Crystal, Symmetry, System, Method, Wavenumber below which vibrational modes carry 50% of the heat current [cm^-1], Wavenumber below which vibrational modes carry 90% of the heat current [cm^-1]
CaP2S6, "C2/c, #15", 600 K, r2SCAN, 50, 451
BaRuIrO6, "P312, #149", 300 K, r2SCAN, 61, 242
MgMn2SnO6, "R3, #146", 600 K, r²SCAN+U, 71, 181
K2CoSe2, "Ibam, #72", 300 K, r²SCAN+rVV10, 34, 86
Ca2CdAs2, "Cmc2_1, #36", 300 K, r²SCAN+rVV10, 36, 119
Cu3TaTeSe3, "R3m, #160", 300 K, r2SCAN, 31, 57
B20 FeGe, "P2_13, #198", 300 K, r2SCAN, 70, 148
CsSmO2, "P6_3/mmc, #194", 300 K, r2SCAN, 70, 145
Ca3NiMnO6, "R-3c, #167", 300 K, r²SCAN+U, 79, 237
Ti3V2O9, "C2/c, #15", 300 K, r²SCAN+U, 86, 230
Rb2Si4O9, P63/m, at 300 K, r2SCAN, 72, 382
YCu3S3, "P-31m, #162", 300 K, r2SCAN, 42, 83
CdSnAsP, "Cc, #9", 300 K, r²SCAN+rVV10, 30, 73
VO2, C2/m, at 600 K, r²SCAN+U, 110, 321
LiMgAlH6, "P321, #150", 600 K, r2SCAN, 92, 175
CoPt3O6, "Cmmm, #65", 300 K, r²SCAN+U, 75, 185
4M-YSeF, -, 300 K, r2SCAN, 42, 130
ZnBeSe2, "Pna2_1, #33", 600 K, r2SCAN, 48, 145
AgIn5Se4S4, P-42m, at 300 K, r²SCAN+rVV10, 27, 71
RhSnSbO6, "P4_2nm, #102", 600 K, r2SCAN, 98, 222
ZnPd2PtO6, Cmmm, at 600 K, r2SCAN, 68, 329
Sr3B2Se6, "C2/c, #15", 300 K, r²SCAN+rVV10, 38, 83
antiperovskite Sr3SbN, "Pm-3m, #221", 300 K, r²SCAN+rVV10, 67, 307
NaZr2(PO4)3, R-3c, at 300 K, r2SCAN, 63, 244